Q: What does LAK on r2SCAN geometries give for an O atom (neighbours Ga at 1.82 Å (which has 3 O), Zn at 1.98 Å (4 O), In at 2.14 Å (5 O); 2.84 Å from the defect) at an O vacancy (charge +1; the missing O was bonded to 1 In and 2 Ga; nearest metals Ga at 1.7 Å, In at 2.2 Å, Ga at 2.5 Å, Zn at 3.0 Å and Ga at 3.5 Å) in reduced-density amorphous InGaZnO4 (ρ = 5.53 g cm⁻³) (remark: not checked against measurements; a learned potential made the glass; it may ionize in a larger cell; this form is never the stable one in HSE06)?
A: The Fermi contact coupling A_iso of ¹⁷O is -34.7 MHz, the smallest-magnitude principal value of the ¹⁷O hyperfine tensor is -22.7 MHz, the intermediate-magnitude principal value of the ¹⁷O hyperfine tensor is -22.9 MHz and the oxygen-17 principal hyperfine parameter A of largest magnitude is -58.5 MHz.